Simulation summary

With AM05, we obtain for Li3SbO4 (P-43n) a me* of 0.52 mₑ.
With HSE06, we obtain for PbGeSTe (Cm) a calculated energy gap of 0.73 eV.
With HSE12s, we obtain for HfSeTe (P3m1) a calculated energy gap of 0.28 eV.
With HISS, we obtain for CuCo2Al3 (P4/mmm) a bulk modulus B of 171 GPa.